Computed values

MoGeSiP6 (P1) by HSE → calculated bandgap energy 0.68 eV